Simulation summary

According to HISS, SnFe5(10-10) (space group P-3m1, No. 164) (7.1 Å film) has a calculated band gap of 0.00 eV.